[DFT-r2SCAN] Pb2HgSn2Te5 [P4mm, no. 99], under 4 GPa pressure: density of states within about 0.2 eV of the Fermi energy = 0.263 states/eV per atom
[DFT-PBEsol] RhNi2Cu2Al5 [Cm, no. 8], under +1.5% shear between [001] and [010]: density of states within about 0.2 eV of the Fermi energy = 0.360 states/eV per atom, energy difference ΔE with respect to the unstrained lattice = 0.646 meV atom⁻¹, shear stress = 1.011 GPa
[MS2] PdPt3SiGe3 [Pm, no. 6], biaxially strained by -1.5% in the (001) plane: density of states within about 0.2 eV of the Fermi energy = 0.299 states/eV per atom
[DFT-PBEsol] CuAl2 (copper dialuminide) [I4/mmm, no. 139], at the lattice parameters of RuAl2: density of states within about 0.2 eV of the Fermi energy = 0.409 states/eV per atom, Fermi velocity averaged over the Fermi surface = 10.04 10⁵ m/s, elastic constant C11 = 83.02 GPa, elastic constant C12 = 145.3 GPa, elastic constant C13 = 139.1 GPa, elastic constant C33 = 121.6 GPa